{"formula": "orthorhombic La3P2Te", "sg": "#71", "xc": "PET-OMat-S (machine-learned potential)", "V/N [Å³/atom]": 29.7}
{"formula": "HfZrS3Se", "sg": "Pm", "case": "+1% uniaxial strain along [001]", "xc": "DSH", "calculated direct band gap [eV]": 1.899}